compound & space group & case & functional & average volume per atom [Å3/atom] \\
\hline
GdPt$_{2}$B & P6$_{2}$22 & - & r2SCAN meta-GGA & 16.5 \\
Ra2LaBiO6 & R-3 & - & r2SCANh & 17.4 \\
KNb$_{3}$O$_{4}$F$_{2}$ & Cm & spin polarisation off & r2SCAN meta-GGA & 15.4 \\
AuClF & I$\bar{4}$2d & - & rev-vdW-DF2 & 20.9 \\
TlAlTe$_{2}$ & Immm & - & r2SCAN+rVV10 & 33.2 \\
Ba$_{3}$Ta$_{2}$O$_{8}$ & R$\bar{3}$ & - & DFT (PBE) & 18.0 \\
BPN2F2 & P-421m & - & optB86b-vdW & 9.6 \\
Cu2Ge2Nd & I4/mmm & - & r2SCAN meta-GGA & 17.4 \\